DFT results

MgVS2 in R-3m
functional: r2SCAN
energy of formation: -1.44 eV/atom

Mn3Ni8Cu2Ga3 in P4/mmm, #123
functional: r2SCAN
energy of formation: -0.28 eV/atom

V4WN5 in P-6m2, #187
functional: PBE
energy of formation: -0.97 eV/atom

RuCu4Zn2 in R-3m, #166
functional: r2SCAN
energy of formation: 0.01 eV/atom